According to ωB97M-V/SMD//B3LYP-D4, the aqueous cleavage of the Si-N bond of Si(NH2)2(OH)-NHSiH3 (a cluster model of silicon nitride) by HF (2 further explicit waters, etchant at 1 mol/L, associative path) (remark: this method missed its lab check) has an electronic energy of the sixth intermediate relative to the separated reactants (adduct) of -107.3 kJ/mol, an electronic energy of the seventh transition state relative to the separated reactants (Si-N breaks) of -94.1 kJ/mol and an Eel(product complex) − Eel(separated reactants) of -146.8 kJ mol⁻¹.
According to ωB97M-V/SMD//B3LYP-D4, the silicon nitride wet-etch step in which water, aided by H3PO4, cleaves the Si–N bond of Si(NH2)2-NH in the ring cluster model Si(NH2)2NH(SiH2NH)3 in aqueous solution (plus 3 explicit H2O, etchant conc. 1 M, proceeding associatively) (remark: this method missed its lab check) has an electronic energy of the sixth intermediate relative to the separated reactants (adduct) of -123.7 kJ/mol, an electronic energy of the seventh transition state relative to the separated reactants (H transfer) of -96.8 kJ/mol, an electronic energy of the seventh intermediate relative to the separated reactants (adduct) of -116.5 kJ/mol, an electronic energy of the eighth transition state relative to the separated reactants (Si-N breaks) of -90.9 kJ/mol and an Eel(product complex) − Eel(separated reactants) of -170.8 kJ mol⁻¹.